crystal, space group, system, observed, method, result
monoclinic Ba2O5I, C2, -, -, r2SCAN, theoretical density 4.746 g/cm3; b-axis length 5.075 Å; lattice angle β of the conventional cell 121.7 deg; mean bond length between the Ba site and its 6 nearest neighbours 2.703 Å
monoclinic TaZr3Si4, Pm, -, -, r2SCAN, theoretical density 6.950 g/cm3; mean distance to the closest neighbouring atom 2.568 Å; lattice parameter a 5.232 Å; b-axis length 3.778 Å; unit cell dimension c 6.854 Å; lattice angle β of the conventional cell 90.73 deg
tetragonal AgNb8, I4/mmm, -, -, r2SCAN, theoretical density 8.729 g/cm3; mean distance to the closest neighbouring atom 2.831 Å; lattice parameter a 9.770 Å; unit cell dimension c 3.392 Å; mean bond length between the Ag site and its 14 nearest neighbours 3.065 Å
RbHgAlF6, P312, -, -, r2SCAN, theoretical density 4.490 g/cm3; mean distance to the closest neighbouring atom 1.983 Å; lattice parameter a 5.632 Å; unit cell dimension c 5.749 Å; mean bond length between the Al site and its 6 nearest neighbours 1.818 Å
triclinic Bi2Zn2MgCaN6, P1, -, -, r2SCAN, theoretical density 6.457 g/cm3; mean distance to the closest neighbouring atom 2.073 Å; lattice parameter a 5.565 Å; b-axis length 6.077 Å; unit cell dimension c 6.080 Å; average distance between Mg and its 4 nearest neighbours 2.124 Å
monoclinic Ir2Cr, C2/m, -, -, PBEsol, theoretical density 18.28 g/cm3; mean distance to the closest neighbouring atom 2.620 Å; lattice parameter a 4.572 Å; b-axis length 8.028 Å; unit cell dimension c 2.653 Å; lattice angle β of the conventional cell 125.5 deg
monoclinic In2GaBP4, Pm, -, -, HSE06, theoretical density 4.468 g/cm3; mean distance to the closest neighbouring atom 2.224 Å; lattice parameter a 5.483 Å; b-axis length 3.797 Å; unit cell dimension c 7.749 Å; lattice angle β of the conventional cell 90.03 deg
orthorhombic Al3BSb2As2, Amm2, -, -, r2SCAN, theoretical density 4.277 g/cm3; mean distance to the closest neighbouring atom 2.373 Å; lattice parameter a 4.026 Å; b-axis length 8.122 Å; unit cell dimension c 11.52 Å; nearest-neighbor distance averaged over Sb atoms 2.317 Å
trigonal Ge2Bi2Te5, -, -, "density = 7.17 g/cm³ (trigonal, 293 K, calculated from lattice parameters), a = 4.286, c = 17.35 Å (trigonal)", r2SCAN+rVV10, theoretical density 7.126 g/cm3; mean distance to the closest neighbouring atom 3.010 Å; lattice parameter a 4.301 Å; unit cell dimension c 17.48 Å; mean bond length between the Bi site and its 6 nearest neighbours 3.151 Å
triclinic BiInCs2IBr5, P1, -, -, PBEsol, theoretical density 4.561 g/cm3; mean distance to the closest neighbouring atom 3.053 Å; lattice parameter a 8.201 Å; b-axis length 8.211 Å; unit cell dimension c 8.265 Å; mean bond length between the Cs site and its 6 nearest neighbours 3.813 Å
rhombohedral AlCoF6, R-3, -, -, r2SCAN, theoretical density 3.685 g/cm3; mean distance to the closest neighbouring atom 1.819 Å; lattice parameter a 4.921 Å; unit cell dimension c 12.89 Å; mean bond length between the Co site and its 6 nearest neighbours 1.911 Å
Mo2SnC, P-6m2, -, -, r2SCAN, theoretical density 9.238 g/cm3; mean distance to the closest neighbouring atom 2.373 Å; lattice parameter a 3.032 Å; unit cell dimension c 7.283 Å; mean bond length between the Sn site and its 12 nearest neighbours 2.967 Å
monoclinic NbCaBa2S6, C2/m, -, -, r2SCAN, theoretical density 3.849 g/cm3; mean distance to the closest neighbouring atom 2.611 Å; lattice parameter a 12.36 Å; b-axis length 6.873 Å; unit cell dimension c 7.445 Å; lattice angle β of the conventional cell 125.1 deg
LiHfCu4, F-43m, -, -, r2SCAN, theoretical density 8.965 g/cm3; mean distance to the closest neighbouring atom 2.563 Å; lattice parameter a 6.880 Å; mean bond length between the Hf site and its 16 nearest neighbours 2.885 Å
monoclinic Ga3AgLa2, Cm, -, -, r2SCAN, theoretical density 7.075 g/cm3; mean distance to the closest neighbouring atom 2.811 Å; lattice parameter a 10.79 Å; b-axis length 4.681 Å; unit cell dimension c 7.716 Å; lattice angle β of the conventional cell 134.2 deg
triclinic SnAl2Si3O11, P1, -, -, rVV10, theoretical density 3.099 g/cm3; mean distance to the closest neighbouring atom 1.681 Å; lattice parameter a 5.284 Å; b-axis length 5.312 Å; unit cell dimension c 9.517 Å; average distance between Si and its 4 nearest neighbours 1.644 Å
orthorhombic Al3InP3As, Amm2, -, -, HSE06, theoretical density 3.383 g/cm3; mean distance to the closest neighbouring atom 2.397 Å; lattice parameter a 3.981 Å; b-axis length 7.965 Å; unit cell dimension c 11.26 Å; average distance between Al and its 4 nearest neighbours 2.410 Å
cubic Rh7W, Fm-3m, -, -, r2SCAN, theoretical density 13.50 g/cm3; mean distance to the closest neighbouring atom 2.699 Å; lattice parameter a 7.634 Å; mean bond length between the W site and its 12 nearest neighbours 2.699 Å
orthorhombic NbAlO4, Pnc2, -, -, r2SCAN, theoretical density 5.044 g/cm3; mean distance to the closest neighbouring atom 1.882 Å; lattice parameter a 4.820 Å; b-axis length 4.601 Å; unit cell dimension c 5.459 Å; mean bond length between the Al site and its 6 nearest neighbours 1.931 Å
monoclinic NaSbS, P21/m, -, -, r2SCAN, theoretical density 3.403 g/cm3; mean distance to the closest neighbouring atom 2.523 Å; lattice parameter a 5.304 Å; b-axis length 4.430 Å; unit cell dimension c 7.356 Å; lattice angle β of the conventional cell 93.49 deg
orthorhombic Cu2CdO3, Pmmn, -, -, r2SCAN, theoretical density 6.747 g/cm3; mean distance to the closest neighbouring atom 1.938 Å; lattice parameter a 3.999 Å; b-axis length 9.882 Å; unit cell dimension c 3.581 Å; average distance between Cd and its 6 nearest neighbours 2.361 Å
triclinic MoLuO4Br, P-1, -, -, HSE06, theoretical density 5.667 g/cm3; mean distance to the closest neighbouring atom 1.977 Å; lattice parameter a 5.961 Å; b-axis length 6.569 Å; unit cell dimension c 6.943 Å; mean bond length between the Br site and its 2 nearest neighbours 2.861 Å
cubic InIrZrMg, F-43m, (001)-plane biaxial strain: +3%, -, r2SCAN, theoretical density 9.580 g/cm3; mean distance to the closest neighbouring atom 2.879 Å; smallest first-neighbour distance of iridium 2.879 Å; longest Ir–neighbour distance in the first coordination sphere 2.879 Å; out-of-plane strain normal to (001) -3.833 %
tetragonal Ta2ZrNbSi2, I4mm, -, -, r2SCAN, theoretical density 9.573 g/cm3; mean distance to the closest neighbouring atom 2.711 Å; lattice parameter a 3.799 Å; unit cell dimension c 14.47 Å; mean bond length between the Nb site and its 5 nearest neighbours 2.751 Å